{"formula": "Cd3Zn2S3TeSe", "sg": "P1", "xc": "DFT (PBE)", "remark": "doubtful: it includes the strain energy of another functional's geometry", "energy of mixing from Cd3Zn2S3Se2 and Cd3Zn2S3Te2 in the Cm structure [meV/atom]": 2.667}